First-principles data

clean CoSi$_{2}$(111) surface with Si–Co–Si trilayer termination, Br atom (bonded to Si and Co of the surface; one of 2 alike) of reacted SiBr4 (split into Br2Si (on Co and Si) and 2 × Br (on Co and Si)), at a coverage of 0.91/nm² / PBEsol ΔSCF on r2SCAN+rVV10 geometries (remark: not checked against measurements; other products may be lower) / Br 3d5/2 BE shift (after adding the work function of the surface without adsorbates, reference: Br attached to Si in SiBr$_{4}$ vapor): -2.31 eV
clean bixbyite In$_{2}$O$_{3}$(111) surface, Br atom (bonded to 2 In of the surface) of reacted HBr (split into Br (on In) and H (on O)), at a coverage of 0.56/nm² / r2SCAN ΔSCF on r2SCAN+rVV10 geometries (remark: not checked against measurements; other products may be lower) / Br 3d5/2 BE shift (reference: Br attached to H in HBr vapor): -3.33 eV / Br 3d5/2 CLS in the initial-state approximation, relative to Br bonded to H in isolated HBr molecules: -0.65 eV / Br 3d5/2 core-level shift minus its initial-state part, relative to Br bonded to H in gas-phase HBr: -2.68 eV
clean m-HfO$_{2}$($\bar{1}$11), Br atom (in Br3Si; bonded to Si, and to Hf of the surface; one of 2 alike) of reacted SiBr4 (split into Br3Si (on Hf and O) and Br (on Hf)), at a coverage of 0.76/nm² / PBEsol ΔSCF on r2SCAN+rVV10 geometries (remark: not checked against measurements; other products may be lower) / Br 3d5/2 BE shift (reference: Br attached to Si in SiBr$_{4}$ vapor): -0.68 eV
clean, dimerized Si$_{0.5}$Ge$_{0.5}$(100) with p(2x2) dimer buckling, Br atom (bonded to Si of the surface) of reacted HBr (split into Br (on Si) and H (on Ge)), at a coverage of 0.82/nm² / r2SCAN ΔSCF on r2SCAN+rVV10 geometries (remark: not checked against measurements; one random arrangement of the alloy; other products may be lower) / Br 3d5/2 BE shift (reference: Br attached to H in HBr vapor): -3.31 eV / Br 3d5/2 CLS in the initial-state approximation, relative to Br bonded to H in isolated HBr molecules: -0.28 eV / Br 3d5/2 core-level shift minus its initial-state part, relative to Br bonded to H in gas-phase HBr: -3.03 eV